KCuTe (P6̄m2, No. 187) by GW (G0W0@PBEsol) => theoretical minimum direct energy gap 1.451 eV
CaMgAsI (R3̄m, No. 166) by PET-OMat-S+D3(BJ) (machine-learned potential) => Voigt–Reuss–Hill shear modulus 15.32 GPa, aggregate Young's modulus Y (VRH) 38.92 GPa, stiffness matrix element C11 69.20 GPa, stiffness matrix element C12 23.16 GPa, stiffness matrix element C13 12.20 GPa, stiffness matrix element C33 36.72 GPa
Ga₂Se₂Te (R3m, No. 160), constrained to the Sb₂Se₂Te lattice by rVV10 => density of states within about 0.2 eV of the Fermi energy 0.507 states/eV per atom
L10 AuCu (P4/mmm, No. 123), under uniaxial strain of +2% in the [110] direction, other dimensions fixed by rVV10+SOC => lowest zone-centre optic mode frequency (negative when imaginary) 125.7 cm^-1
NaSr2AcSe4 (P2/m) by HSE => ρ 5.018 g/cm³, mean nearest-neighbour distance 3.088 Å, a-axis length 7.582 Å, length of lattice vector b 4.463 Å, unit cell dimension c 7.656 Å, conventional unit-cell parameter β 108.8 °
LiRu (P6̄m2, No. 187) by r²SCAN => enthalpy of formation 0.19 eV/atom
Ti₂Pt₂NiCuAl₂ (P4̄m2, No. 115), under uniaxial strain of -3% in the [001] direction, other dimensions fixed by MACE-MPA-0 (machine-learned potential) => ΔE vs. the undeformed cell 8.085 meV atom⁻¹, stress along the uniaxial loading direction (positive for tension) -6.351 GPa
AlBNP (P3m1, No. 156), biaxially strained by +0.75% in the (0001) plane by PBEsol on HSE06 bands + SOC => one-third of the trace of the electron mobility tensor at 300 K 524.6 cm²/(V s), mean mobility of electrons parallel to the strained plane at T = 300 K 459.4 cm²/(V s), out-of-plane electron mobility at 300 K under in-plane strain 654.9 cm²/(V s), directionally averaged hole mobility at 300 K 183.3 cm²/(V s), average hole mobility in the strained plane at 300 K 250.9 cm²/(V s), hole drift mobility perpendicular to the plane of strain (T = 300 K) 48.05 cm²/(V s)
L21 TiRu₂Ge by vdW-DF-C09 => density of states within about 0.2 eV of the Fermi energy 0.054 states/eV per atom
Ta₅V (P4/mmm, No. 123), uniaxial [110] strain of +1.5% by r²SCAN => a-axis length 3.270 Å, unit cell dimension c 9.751 Å, ρ 15.22 g/cm³, mean nearest-neighbour distance 2.788 Å, smallest first-neighbour distance of tantalum 2.743 Å, largest Ta–ligand distance in the first coordination shell 3.364 Å
zinc-blende MgSe, biaxially strained by -1.2% in the (001) plane by HSE12 => theoretical minimum direct energy gap 3.961 eV [measured: unstrained MgSe (zinc blende, F-43m): band gap = 4.05 eV (300 K)]
Mg₆Ag₂Pd (P3̄m1, No. 164) by r²SCAN => phonon-induced electrical resistivity parallel to the basal plane at 300 K 5.026 uOhm cm, phonon-limited electrical resistivity ρc at 300 K 6.080 uOhm cm, λep 0.247, electron MFP at 300 K 20.79 nm
Ag₂CdGeSe₃S (Cm, No. 8) by r²SCAN => mean S–neighbor distance (4 nearest neighbors) 2.465 Å, mean Se–neighbor distance (4 nearest neighbors) 2.590 Å
GaBi (Fm3̄m, No. 225) by PET-MAD-S 1.6 (machine-learned potential) (remark: without LO-TO splitting) => highest phonon wavenumber at q = 0 (without LO–TO splitting) 97 cm^-1
Cu₅Bi (C2/m, No. 12) by GGA-PBEsol (remark: without LO-TO splitting) => highest phonon wavenumber at q = 0 (without LO–TO splitting) 217 cm^-1
CuAgZnGeS₄ (I4̄, No. 82), constrained to the CuAgZnSnS₄ lattice by r2SCAN0 => theoretical minimum direct energy gap 2.399 eV
CaZn₂P₂ (P3̄m1, No. 164), biaxially strained by +3% in the (0001) plane by WC => theoretical VBM–CBM gap 0.50 eV
Cs₂Sr₂PBi (P4mm, No. 99), (100) in-plane biaxial strain of +3%, no out-of-plane cell relaxation by SevenNet-l3i5 (machine-learned potential) => ΔE vs. the undeformed cell 9.667 meV atom⁻¹, direction-averaged in-plane stress σip (positive for tension) 0.926 GPa
Mo₂CSi (Pmn2₁, No. 31) by GGA-PBEsol => volume 12.6 Å³/atom
Rb₂SrCd₂S₄ (C2/m, No. 12), biaxially strained by -1% in the (001) plane by GGA-PBEsol (remark: without LO-TO splitting) => highest phonon wavenumber at q = 0 (without LO–TO splitting) 296 cm^-1
ordered AlP₀.₂₅As₀.₅Sb₀.₂₅ (I4̄2m, No. 121) by GGA-PBEsol => polycrystalline transverse sound velocity 3.233 km s⁻¹, θD^el 373.1 K
Cd₃Zn₃S₂Te₄ (Cm, No. 8) by r2SCAN+D3(BJ)-ATM => enthalpy of formation -0.60 eV/atom
ScCo3B2 (P6/mmm), +1% uniaxial strain along [11-20] by TM => density of states within about 0.2 eV of the Fermi energy 0.532 states/eV per atom, ΔE vs. the undeformed cell 0.960 meV atom⁻¹, stress along the uniaxial loading direction (positive for tension) 2.974 GPa
In4Al2PAs5 (P3m1) by PET-MAD-S 1.6 (machine-learned potential) => enthalpy of formation -0.43 eV/atom
AsSeI (P2₁/m, No. 11) by DFT-LDA => bulk elastic modulus 24 GPa
Sr2Se3 (I41md), at 4 GPa by GGA-PBEsol => volume 24.8 Å³/atom
ordered Mg₁.₅Zn₀.₅Au (Cmmm, No. 65) by HSE (remark: doubtful: it includes the strain energy of another functional's geometry) => enthalpy of formation -0.43 eV/atom
Y2Mn2CoRuGe4 (C222) by GGA-PBEsol => enthalpy of formation -0.60 eV/atom
Mg₃GeTe₄ (I4̄2m, No. 121) by GGA-PBEsol => effective mass of electrons 0.48 m₀
SrCu₂O₂ (I4₁/amd, No. 141), uniaxial [001] strain of -1% by r²SCAN => ΔE vs. the undeformed cell 0.637 meV atom⁻¹, stress along the uniaxial loading direction (positive for tension) -1.404 GPa
Lu₃RhNi₂ (P4/mmm, No. 123), constrained to the Sc₃RhNi₂ lattice by AM05 => density of states within about 0.2 eV of the Fermi energy 0.540 states/eV per atom
rock-salt SrO by HSE => theoretical VBM–CBM gap 4.77 eV [measured: band gap = 5.7 eV]